Q: What does LDA give for SnSi₅ (I4̄m2, no. 119)?
A: The VRH shear modulus G is 56.22 GPa, the isotropic Young's modulus in the Voigt–Reuss–Hill (VRH) scheme is 138.2 GPa, the elastic stiffness constant C11 is 168.6 GPa, the elastic stiffness constant C12 is 30.90 GPa and the elastic stiffness constant C13 is 56.46 GPa.

Q: What does LDA give for an atomically thin sheet of CdSe?
A: The lowest optical phonon frequency at Γ (imaginary shown as negative) is 80.01 cm-1.

Task: estimate the PBEsol result for stannite Cu2CdSnSe4 (I-42m).
Answer: a-axis length 5.805 Å, lattice parameter c 11.39 Å, crystal density 5.831 g/cm^3 and mean NN distance 2.448 Å
Experimentally, it has a = 5.832 Å (tetragonal) and a density of 5.778 g/cm³ (stannite, 300 K, X-ray).

Task: estimate the PBEsol result for HfSi₅C₆ (P3m1, no. 156).
Answer: mean atomic volume 11 Å³/atom

Q: What does MACE-MPA-0 (machine-learned potential) give for GaInO₃ (R3c, no. 161) (uniaxial ε_[0001] = +4.5%, ε⊥ = 0) (remark: without LO-TO splitting)?
A: The highest phonon wavenumber at q = 0 (without LO–TO splitting) is 573 cm-1.

Task: estimate the r2SCAN result for FeNaAs (P4/nmm, no. 129) (remark: doubtful).
Answer: mean atomic volume 17 Å³/atom

Q: What does SCAN give for η-AuSn4 (Ccce) (+0.75% biaxial strain in the (010) plane)?
A: The electronic density of states near the Fermi level (within about 0.2 eV) is 0.417 states/eV per atom, the strain energy Es is 0.969 meV per atom and the average of the two in-plane principal stresses (tension taken as positive) is 0.675 GPa.

Task: estimate the r2SCAN result for Cd₂MgSe₃ (P2₁, no. 4) (ε_[010] = -0.5%, uniaxial).
Answer: harmonic average of the effective mass of holes over crystal directions 0.396 mₑ, strain energy Es 0.095 meV per atom and longitudinal stress in uniaxial tension (+) or compression (−) -0.217 GPa